DFT results

Calculations on Ca3Pt4Zn7 (C2/m) with r2SCAN yield a Ca 3d partial density of states at the Fermi level per eV per Ca atom of 0.36, a Pt 5d partial density of states at the Fermi level per eV per Pt atom of 0.18 and a Zn 3d partial density of states at the Fermi level per eV per Zn atom of 0.008.
Calculations on FeNi6Rh (P-6m2, No. 187) with r2SCAN yield a Fe 3d partial density of states at the Fermi level per eV per Fe atom of 0.24, a Ni 3d partial density of states at the Fermi level per eV per Ni atom of 0.95 and a Rh 4d partial density of states at the Fermi level per eV per Rh atom of 0.83.